DFT results

In5CP2N2 (C2/m, monoclinic) by r²SCAN -> reflectivity R(λ = 589 nm) 31.22 %, refractive index n (λ = 589 nm) 3.124, optical extinction coefficient at a wavelength of 589 nm 1.077, refractive index n (λ = 193 nm) 1.252, optical extinction coefficient at a wavelength of 193 nm 1.911
HfTe2Cl2 (C2/m, monoclinic) by r2SCAN+D3(BJ) -> reflectivity R(λ = 589 nm) 29.14 %, refractive index n (λ = 589 nm) 2.289, optical extinction coefficient at a wavelength of 589 nm 1.450, refractive index n (λ = 193 nm) 1.901, optical extinction coefficient at a wavelength of 193 nm 1.207
HfGa3 (Fmmm, orthorhombic) by LAK -> reflectivity R(λ = 589 nm) 51.24 %, refractive index n (λ = 589 nm) 5.012, optical extinction coefficient at a wavelength of 589 nm 2.231, refractive index n (λ = 193 nm) 1.127, optical extinction coefficient at a wavelength of 193 nm 2.664
MgInGa4O8 (F-43m, cubic) by GGA-PBEsol -> reflectivity R(λ = 589 nm) 2.865 %, refractive index n (λ = 589 nm) 1.212, optical extinction coefficient at a wavelength of 589 nm 0.313, refractive index n (λ = 193 nm) 2.170, optical extinction coefficient at a wavelength of 193 nm 0.498
IrSn4 (P4/nbm, tetragonal) by r²SCAN -> reflectivity R(λ = 589 nm) 61.85 %, refractive index n (λ = 589 nm) 3.560, optical extinction coefficient at a wavelength of 589 nm 4.066, refractive index n (λ = 193 nm) 0.827, optical extinction coefficient at a wavelength of 193 nm 2.444
Ag4Sb3AsSe4 (Pm, monoclinic) by GGA-PBEsol -> reflectivity R(λ = 589 nm) 39.08 %, refractive index n (λ = 589 nm) 3.496, optical extinction coefficient at a wavelength of 589 nm 1.656, refractive index n (λ = 193 nm) 1.717, optical extinction coefficient at a wavelength of 193 nm 2.001
ordered Ag6Sn0.5Ge0.5SO8 (I-4m2, tetragonal) by GGA-PBEsol -> reflectivity R(λ = 589 nm) 24.61 %, refractive index n (λ = 589 nm) 2.773, optical extinction coefficient at a wavelength of 589 nm 0.690, refractive index n (λ = 193 nm) 1.913, optical extinction coefficient at a wavelength of 193 nm 0.889
Hf2AuSi2 (P4/mbm) by r²SCAN -> reflectivity R(λ = 589 nm) 50.30 %, refractive index n (λ = 589 nm) 3.791, optical extinction coefficient at a wavelength of 589 nm 2.749, refractive index n (λ = 193 nm) 1.935, optical extinction coefficient at a wavelength of 193 nm 2.428
Zn2SiO4 (I-42d) by HSE06+BSE -> reflectivity R(λ = 589 nm) 8.284 %, refractive index n (λ = 589 nm) 1.808 [measured: Zn2SiO4 (willemite, R-3): refractive index 1.691 (at 589 nm)]
CuNO3 (R-3c, rhombohedral), Cd_Cu, 1 out of 8 by mBJ -> reflectivity R(λ = 589 nm) 66.02 %, refractive index n (λ = 589 nm) 0.434, optical extinction coefficient at a wavelength of 589 nm 1.747, refractive index n (λ = 193 nm) 1.641, optical extinction coefficient at a wavelength of 193 nm 0.905
ZrW2MoSe5S3 (Pm, monoclinic) by rSCAN -> reflectivity R(λ = 589 nm) 34.84 %, refractive index n (λ = 589 nm) 3.777, refractive index n (λ = 193 nm) 1.875, optical extinction coefficient at a wavelength of 193 nm 2.158
hexagonal-diamond Ge (P63/mmc), Be substituting for Ge, 2.78% Be by mBJ -> reflectivity R(λ = 589 nm) 36.05 %, refractive index n (λ = 589 nm) 3.897, optical extinction coefficient at a wavelength of 589 nm 0.627, refractive index n (λ = 193 nm) 0.910, optical extinction coefficient at a wavelength of 193 nm 2.665